amorphous Si3N4 surface with 4.3 NH2 nm⁻² and 4.3 NH nm⁻², reaction N-H* + Ru(acac)3 → N-Ru(acac)2* + Hacac (Ru(acac)3 = tris(acetylacetonato)ruthenium) at a full inhibitor layer of acetic acid (bound by AcOH + NH2* → C2H3O2* + NH3; 4.3 per nm²), 1.16 nm² slab cell, gas phase at 10 Pa by transition-state theory on HSE06-D3(BJ)//r²SCAN+rVV10 (remark: not checked against measurements; crowded by its periodic images; from a constrained structure, not a true saddle; its edge-sharing tetrahedra may be unusually reactive; one patch of a glass that a learned potential made; the final products' energy is unknown; the slab has a lower form; with estimated vibrations) -> log10 of the site-normalized net reaction rate in s⁻¹ at 150 °C, with competing channels neglected -43.3, log10 of the site-normalized net reaction rate in s⁻¹ at 250 °C, with competing channels neglected -35.7, log10 of the site-normalized net reaction rate in s⁻¹ at 350 °C, with competing channels neglected -30.6
W (110), bare, reaction Mo(NMe2)4 → C8H23MoN4* + H* (by C-H scission; Mo(NMe2)4 = tetrakis(dimethylamido)molybdenum) at a full inhibitor layer of acetic acid (bound by AcOH → C2H3O2* + ½ H2; 7.4 per nm²), less one molecule per cell,, 1.48 nm² slab cell, gas phase at 10 Pa by transition-state theory on rev-vdW-DF2//r²SCAN+rVV10 (remark: not checked against measurements; a product has no bond to the surface, and might desorb; an unconfirmed saddle; the inhibitors move aside, over an unknown barrier; with estimated vibrations) -> log10 of the site-normalized net reaction rate in s⁻¹ at 150 °C, with competing channels neglected -29.3, log10 of the site-normalized net reaction rate in s⁻¹ at 250 °C, with competing channels neglected -24.9, log10 of the site-normalized net reaction rate in s⁻¹ at 350 °C, with competing channels neglected -21.9
a-SiO2 with an OH site density of 4.1 sites/nm², reaction [C5H9O2]* + HfCp(NMe2)3 → NMe2* + [C5H9O2]Hf(C5H5)(NMe2)2 (HfCp(NMe2)3 = (cyclopentadienyl)tris(dimethylamido)hafnium) at a full inhibitor layer of pivalic acid (bound by tBuCOOH + OH* → C5H9O2* + H2O; 2.8 per nm²), less one molecule per cell,, 1.45 nm² slab cell, gas phase at 10 Pa by transition-state theory on ωB97M-V//r²SCAN+rVV10 (remark: not checked against measurements; from a constrained structure, not a true saddle; one patch of a glass that a learned potential made; the slab has a lower form; with estimated vibrations) -> log10 of the site-normalized net reaction rate in s⁻¹ at 150 °C, with competing channels neglected -10.6, log10 of the site-normalized net reaction rate in s⁻¹ at 250 °C, with competing channels neglected -9.5, log10 of the site-normalized net reaction rate in s⁻¹ at 350 °C, with competing channels neglected -8.7
bare TiN(100), reaction Mo(C6H6)2 → C12H11Mo* + H* (by C-H scission, with the H going to the surface's N), 1.16 nm² cell, gas at 10 Pa by transition-state theory on optB88-vdW//r²SCAN+rVV10 (remark: r2SCAN+rVV10 missed its lab check on sticking probabilities; a structure isn't fully relaxed; the product can fall back, so it assumes a further step that takes 1 s; with estimated vibrations) -> log10 of the site-normalized net reaction rate in s⁻¹ at 150 °C, with competing channels neglected -13.9, log10 of the site-normalized net reaction rate in s⁻¹ at 250 °C, with competing channels neglected -13.8, log10 of the site-normalized net reaction rate in s⁻¹ at 350 °C, with competing channels neglected -13.7, log10 of the site-normalized net reaction rate in s⁻¹ at 450 °C, with competing channels neglected -13.6
a-Al2O3 with an OH site density of 7.2 sites/nm², reaction C3H9Si* + H2 → C3H10Si + H* at a full inhibitor layer of chlorotrimethylsilane (bound by SiMe3Cl + H* → SiC3H9* + HCl; 2.7 per nm²), 1.11 nm² slab cell, gas phase at 10 Pa by transition-state theory on optB88-vdW//r²SCAN+rVV10 (remark: r2SCAN+rVV10 missed its lab check on layers' densities and losses; one patch of a glass that a learned potential made; the slab has a lower form; with estimated vibrations) -> log10 of the site-normalized net reaction rate in s⁻¹ at 150 °C, with competing channels neglected -25.9, log10 of the site-normalized net reaction rate in s⁻¹ at 250 °C, with competing channels neglected -20.5, log10 of the site-normalized net reaction rate in s⁻¹ at 350 °C, with competing channels neglected -16.8, log10 of the site-normalized net reaction rate in s⁻¹ at 450 °C, with competing channels neglected -14.2
amorphous HfO2 with 6.7 OH per nm², reaction Hf(NMe2)4 → HfC8H24N4(H)* (in which the surface's O-H bond parts, with what it took from the surface in brackets; Hf(NMe2)4 = tetrakis(dimethylamido)hafnium) at a full inhibitor layer of butanethiol (bound by BuSH + OH* → C4H9S* + H2O; 3.3 per nm²), 1.19 nm² cell, gas at 10 Pa by transition-state theory on r²SCAN+rVV10 (remark: not checked against measurements; one patch of a glass that a learned potential made; the product can fall back, so it assumes a further step that takes 1 s; with estimated vibrations) -> log10 of the site-normalized net reaction rate in s⁻¹ at 150 °C, with competing channels neglected -2.2, log10 of the site-normalized net reaction rate in s⁻¹ at 250 °C, with competing channels neglected -5.7, log10 of the site-normalized net reaction rate in s⁻¹ at 350 °C, with competing channels neglected -8.2
Ru (0001), bare, reaction [C5H14NSi]* + Hf(OtBu)4 → OtBu* + [C5H14NSi]Hf(OtBu)3* (Hf(OtBu)4 = tetrakis(tert-butoxo)hafnium) at a full inhibitor layer of (dimethylamino)trimethylsilane (bound by SiMe3(NMe2) → SiC5H14N* + ½ H2; 1.9 per nm²), less one molecule per cell,, 1.57 nm² slab cell, gas phase at 10 Pa by transition-state theory on rev-vdW-DF2//r²SCAN+rVV10 (remark: not checked against measurements; from a constrained structure, not a true saddle; the final products' energy is unknown; with estimated vibrations) -> log10 of the site-normalized net reaction rate in s⁻¹ at 150 °C, with competing channels neglected -27.5, log10 of the site-normalized net reaction rate in s⁻¹ at 250 °C, with competing channels neglected -23.3, log10 of the site-normalized net reaction rate in s⁻¹ at 350 °C, with competing channels neglected -20.4
Mo (110), bare, reaction Ru(EtCp)2 → C14H17Ru* + H* (by C-H scission; Ru(EtCp)2 = bis(ethylcyclopentadienyl)ruthenium) at a full inhibitor layer of trimethoxy(propyl)silane (bound by Si(nPr)(OMe)3 → SiC5H13O2* + CH2O* + ½ H2; 2.0 per nm²), less one molecule per cell,, 1.54 nm² slab cell, gas phase at 10 Pa by transition-state theory on r²SCAN+rVV10 (remark: not checked against measurements; with estimated vibrations) -> log10 of the site-normalized net reaction rate in s⁻¹ at 150 °C, with competing channels neglected 4.2, log10 of the site-normalized net reaction rate in s⁻¹ at 250 °C, with competing channels neglected 4.1, log10 of the site-normalized net reaction rate in s⁻¹ at 350 °C, with competing channels neglected 4.1